First-principles data

At the transition-state theory on r2SCAN+rVV10 level, the reaction O-H* + HfCl4 → O-HfCl3* + HCl at a full inhibitor layer of aniline (bound by aniline + OH* → C6H6N* + H2O; 4.3 per nm²), less one molecule per cell, on amorphous InGaZnO4 surface bearing 6.9 OH groups per nm² (10 Pa gas pressure, 1.16 nm² cell) (remark: not checked against measurements; from a constrained structure, not a true saddle; one patch of a glass that a learned potential made; the slab has a lower form; with estimated vibrations) shows a common logarithm of the net per-site reaction rate in s⁻¹ at 150 °C, competition from other reactions ignored of 1.3, a common logarithm of the net per-site reaction rate in s⁻¹ at 250 °C, competition from other reactions ignored of 1.0 and a common logarithm of the net per-site reaction rate in s⁻¹ at 350 °C, competition from other reactions ignored of 0.5.
At the transition-state theory on ωB97M-V//r2SCAN+rVV10 level, the reaction [C2H3O2]* + Hf(NMe2)4 → NMe2* + [C2H3O2]Hf(NMe2)3 (Hf(NMe2)4 = tetrakis(dimethylamido)hafnium) at a full inhibitor layer of acetic acid (bound by AcOH + OH* → C2H3O2* + H2O; 3.4 per nm²) on amorphous SiO2 surface bearing 4.1 OH groups per nm² (10 Pa gas pressure, 1.45 nm² cell) (remark: not checked against measurements; from a constrained structure, not a true saddle; one patch of a glass that a learned potential made; the slab has a lower form; with estimated vibrations) shows an Arrhenius activation energy at 250 °C, relative to the adsorbed state of 0.04 eV, a common logarithm of the forward reaction rate coefficient (per second, from the adsorbed state) at 250 °C of 12.7, a common logarithm of the rate coefficient for the reverse process (per second) at 250 °C of 5.5 and a log10 of the probability of reaction per gas-surface collision at 250 °C of -0.1.